Simulation summary

compound; space group; case; theory; fraction of bulk bonds broken in the ideal cut (bond cutoff 3.12 Å) [%]; fraction of undercoordinated atoms in the ideal bulk-cut structure [%]
cubic PtAl; P2_13; free-standing 0.59 nm diameter [111] nanowire, 16 atoms/cell, cell formula Al8Pt8; r2SCAN; 47; 100